First-principles data

According to rVV10, HgCdSBr [Cmmm] has a volume of 28 Å³ per atom.